DFT-r2SCAN gives the LaRu₂Si₂ (001) surface (space group I4/mmm) (terminated by a half-occupied layer of La, with Si beneath) a tensile surface stress averaged over directions of 0.3 N/m.